Crystal	System	Theory	Remark	Intrinsic coercive field from the path's steepest slope (forward) [MV/cm]	Intrinsic coercive field from the path's steepest slope (backward) [MV/cm]
ZrO2, polar orthorhombic phase (Pca21)	(011) film, ε_biax = -2%, homogeneous ferroelectric switching, oxygen-crossing path, Pbcm intermediate structure	DFT-PBEsol	the same calculation in r2SCAN+rVV10 missed its lab check; real films switch at far lower fields	14.4	14.3